Ga6AsBi5 in R3; MS0; calculated band-gap energy 0.00 eV
KInI3 in R-3; DD-PBE0; calculated band-gap energy 1.44 eV
In3GaAs3P in P4/mmm; HSE06 hybrid DFT; calculated band-gap energy 0.00 eV
Hf4NiAs in P4/mcc; HSE06 hybrid DFT; calculated band-gap energy 0.00 eV